Computed values

Formula; System; Functional; Q_Bader of Cl (ground state) [e]; Final-state partial charge on Cl from Bader analysis, including the charge of the core hole [e]; Bader electrons gained by the adsorbate upon core-hole creation (overestimates the charge transfer); max–min spread in initial-state Cl 2p3/2 chemical shifts among like atoms [eV]
hydroxylated α-Al2O3(0001), with 15.3 bridging OH per nm²; "Cl atom (bonded to Al; accepting 2 H bonds from O; one of 3 alike) of intact adsorbed AlCl3, coverage 0.73 per nm²"; r2SCAN on r2SCAN+rVV10 geometries; -0.80; 0.02; 0.11; 0.34